Task: estimate the r2SCAN result for TbRhSb [Pnma, no. 62].
Answer: volume 21.2 Å³/atom